At the HSE06-D3(BJ)//r²SCAN+rVV10 level, the reaction [C7H7N]H* + Hf(NMe2)4 → [C7H7N]Hf(NMe2)3* + HNMe2 (Hf(NMe2)4 = tetrakis(dimethylamido)hafnium) at a full inhibitor layer of p-toluidine (bound by toluidine + OH* → C7H8N* + H2O; 4.2 per nm²), less one molecule per cell, on amorphous HfO2 with 6.7 OH per nm² (1.19 nm² cell) (remark: not checked against measurements; an unconfirmed saddle; one patch of a glass that a learned potential made; other bonds change too) shows a transition-state level, with the zero of energy at the separated reactants of 1.37 eV and an ETS − EIS, with the adsorbed state as initial state (IS) of 2.28 eV.

At the transition-state theory on r²SCAN+rVV10 level, the reaction [C4H9S]* + RuCpEt(CO)2 → [C4H9S]Ru(C5H5)Et(CO)* + CO (RuCpEt(CO)2 = dicarbonyl(cyclopentadienyl)(ethyl)ruthenium) at a full inhibitor layer of butanethiol (bound by BuSH → C4H9S* + ½ H2; 5.6 per nm²) on bare (100) face of TiN (10 Pa gas pressure, 1.78 nm² cell) (remark: not checked against measurements; from a constrained structure, not a true saddle; its electronic state is in doubt; the final products' energy is unknown; the reference layer relaxed to a lower form; with estimated vibrations) shows a common logarithm of the net per-site reaction rate in s⁻¹ at 150 °C, competition from other reactions ignored of -60.5, a common logarithm of the net per-site reaction rate in s⁻¹ at 250 °C, competition from other reactions ignored of -49.3 and a common logarithm of the net per-site reaction rate in s⁻¹ at 350 °C, competition from other reactions ignored of -41.7.

According to transition-state theory on r²SCAN+rVV10, the reaction O-[C3H9Si]* + Si(OH)(OtBu)3 → O-Si(OtBu)3* + [C3H9Si]OH (Si(OH)(OtBu)3 = tris(tert-butoxy)(hydroxy)silane) at a full inhibitor layer of (dimethylamino)trimethylsilane (bound by SiMe3(NMe2) + H* → SiC3H9* + C2H7N; 2.8 per nm²) on a-SiO₂ with an OH site density of 4.1 sites/nm² (10 Pa gas pressure, 1.45 nm² cell) (remark: not checked against measurements; from a constrained structure, not a true saddle; one patch of a glass that a learned potential made; the final products' energy is unknown; the slab has a lower form; with estimated vibrations) has a common logarithm of the net per-site reaction rate in s⁻¹ at 150 °C, competition from other reactions ignored of -38.1, a common logarithm of the net per-site reaction rate in s⁻¹ at 250 °C, competition from other reactions ignored of -31.5 and a common logarithm of the net per-site reaction rate in s⁻¹ at 350 °C, competition from other reactions ignored of -26.9.